pristine NiAl(110), ordered monolayer of the carboxylic acid C7H5F9O2 (R-COOH → RCOO* + ½ H2, R = 1H,1H,2H,2H-perfluorohexyl), areal density 2.47 nm⁻², 2-molecule supercell
functional: r²SCAN+rVV10 on rev-vdW-DF2 geometries
remark: this kind of calculation missed its lab check; such changes were mostly too negative
ΔWF upon coating: -1.05 eV

bare α-Al2O3(1-102), ordered monolayer of the carboxylic acid C13H26O2 (R-COOH → RCOO* + H*, R = dodecyl, H* on a surface anion), 4.11 molecules per nm², 1 per cell
functional: r²SCAN+rVV10 on rev-vdW-DF2 geometries
remark: this kind of calculation missed its lab check; such changes were mostly too negative
work function shift relative to the uncoated surface, from the vacuum potential step in the absence of band bending: -1.41 eV

adsorbate-free wurtzite-structure ZnO(10-10), ordered monolayer of the carboxylic acid C7H5F9O2 (R-COOH → RCOO* + H*, R = 1H,1H,2H,2H-perfluorohexyl, H* on a surface anion), areal density 1.99 nm⁻², 1-molecule supercell
functional: rev-vdW-DF2
remark: this kind of calculation missed its lab check; such changes were mostly too negative
work function shift relative to the uncoated surface, from the vacuum potential step in the absence of band bending: 0.12 eV

uncovered (110) surface of TiO2 with the rutile structure, ordered monolayer of the phosphonic acid C11H26NO3P (R-PO(OH)2 → RPO3H* + H*, R = 11-aminoundecyl, H* on a surface anion), areal density 2.61 nm⁻², 1-molecule supercell
functional: r²SCAN+rVV10 on rev-vdW-DF2 geometries
remark: this kind of calculation missed its lab check; sensitive to the slab's thickness; such changes were mostly too negative
work function shift relative to the uncoated surface, from the vacuum potential step in the absence of band bending: -1.32 eV

pristine AlN(10-10), ordered monolayer of the sulfonic acid C8H18O3S (R-SO3H → RSO3* + H*, R = octyl, H* on a surface anion), areal density 2.59 nm⁻², 2-molecule supercell
functional: r²SCAN+rVV10 on rev-vdW-DF2 geometries
remark: this kind of calculation missed its lab check; such changes were mostly too negative
work function shift relative to the uncoated surface, from the vacuum potential step in the absence of band bending: -0.29 eV

adsorbate-free Pt(111) surface, ordered monolayer of the carboxylic acid C8H8O2 (R-COOH → RCOO* + ½ H2, R = benzyl), areal density 5 nm⁻², 2-molecule supercell
functional: r²SCAN+rVV10 on rev-vdW-DF2 geometries
remark: this kind of calculation missed its lab check; such changes were mostly too negative
ΔWF upon coating: -1.94 eV

OH-terminated 4H-SiC(0001), one OH per outermost Si atom, ordered monolayer of the silanetriol C11H24O3Si (O-H* + R-Si(OH)3 → O-Si(OH)2R* + H2O, R = undec-10-enyl), areal density 3.49 nm⁻², 2-molecule supercell
functional: BEEF-vdW on rev-vdW-DF2 geometries
remark: this kind of calculation missed its lab check; on the hexagonally stacked one of this polytype's two terraces; such changes were mostly too negative; the silanes aren't cross-linked; the uncoated slab has two close forms, which differ in work function
work function shift relative to the uncoated surface, from the vacuum potential step in the absence of band bending: 1.04 eV

bare Ir(111), ordered monolayer of the thiol C7H8S (R-SH → RS* + ½ H2, R = benzyl), 3.93 molecules per nm², 2 per cell
functional: BEEF-vdW on rev-vdW-DF2 geometries
remark: this kind of calculation missed its lab check; such changes were mostly too negative
ΔWF upon coating: -1.74 eV